Simulation summary

baddeleyite (O2Zr), Ga at the Zr position (Ga_Zr), site fraction 1/8; DFT (r2SCAN); substitution energy: 8.12 eV
WC-type CMo, Sn at the Mo position (Sn_Mo), site fraction 1/18; hybrid DFT (HSE06); substitution energy: 5.70 eV
cubic InTa3 in Pm-3n, no. 223, Ag at the In position (Ag_In), site fraction 1/8; SG4; substitution energy: 0.60 eV
trigonal Fe2Ni7 in P-31m, no. 162, Co at the Ni position (Co_Ni) (next to 6 Fe and 6 Ni), site fraction 1/21; hybrid DFT (HSE06) (remark: doubtful: the cells may be in different spin or electronic states, so their differences needn't come from the stated change); substitution energy: 0.46 eV
monoclinic BaIn2O4 in P2_1/m, no. 11, Ga at the In position (Ga_In) (site 1 of 2), site fraction 1/8; r2SCAN+D4; substitution energy: -0.04 eV
monoclinic HgMgTe3Zn in Cm, no. 8, Cd at the Hg position (Cd_Hg), site fraction 1/6; DFT (r2SCAN); substitution energy: -0.76 eV
AgAlS2 in P3m1, Li substituting for Ag, 1 in 9; DFT-LDA (remark: doubtful: it includes the strain energy of another functional's geometry); substitution energy: -2.28 eV
MnP-type PtSi, Mg at the Si position (Mg_Si), site fraction 1/16; DFT (PBEsol); substitution energy: -0.56 eV
orthorhombic As7In8P in Pmm2, no. 25, Si at the As position (Si_As) (site 5 of 5), site fraction 1/14; PET-OMat-S (machine-learned potential); substitution energy: 1.36 eV
2H-AlN, Se at the N position (Se_N), site fraction 1/24; DFT (r2SCAN) (remark: doubtful); substitution energy: 6.57 eV
CaAl3Ge in P1, Sr substituting for Ca, 1 in 5; DFT (r2SCAN) (remark: doubtful: it includes the strain energy of another functional's geometry); substitution energy: -0.18 eV
stannite Cu2HgSnTe4, Bi at the Sn position (Bi_Sn), site fraction 1/4; PBEsol+D3(BJ) (remark: doubtful: it includes the strain energy of another functional's geometry); substitution energy: 0.86 eV
monoclinic Nb2S5Te3W2 in Pm, no. 6, Ta at the Nb position (Ta_Nb) (4-fold site), site fraction 1/4; MACE-MPA-0 (machine-learned potential) (remark: doubtful: it includes the strain energy of another functional's geometry); substitution energy: -0.04 eV
rock-salt CTa, S at the C position (S_C), site fraction 1/27; DFT (PBEsol); substitution energy: 1.27 eV
tetragonal Rh3Zn in I4/mmm, no. 139, Hg at the Zn position (Hg_Zn), site fraction 1/8; DFT (PBEsol); substitution energy: 1.36 eV
monoclinic LaPdPt2Si2 in C2/m, no. 12, Ir at the Pt position (Ir_Pt), site fraction 1/8; DFT (PBEsol); substitution energy: 0.15 eV